thallium hexachlorostannate [Fm-3m], biaxial ε_∥ = -0.75%, (001) plane
functional: PBEsol
calculated min. direct gap: 2.239 eV

Bi₂Si₃O₉ [P6₃/m]
functional: SCAN
calculated min. direct gap: 4.192 eV

bismuth oxysulfide [Pnnm]
functional: r2SCANh
calculated min. direct gap: 2.161 eV

Ag₂CuPTe₄ [I-4]
functional: HSE06
calculated min. direct gap: 0.527 eV

Cu₂HgGa₂S₅ [Cm]
functional: HSE06
calculated min. direct gap: 1.178 eV

Cu2HfSSe2 [C2/m], +2.4% uniaxial strain along [010]
functional: BEEF-vdW
calculated min. direct gap: 0.875 eV

ilmenite-type LiNbO3 [R-3]
functional: AM05
calculated min. direct gap: 3.996 eV
expt.: LiNbO3 (R3c): smallest direct gap = 3.9 eV (single crystal, 298 K, direct transition)

Ba₃SnO₄ [Pmm2]
functional: LDA
calculated min. direct gap: 1.069 eV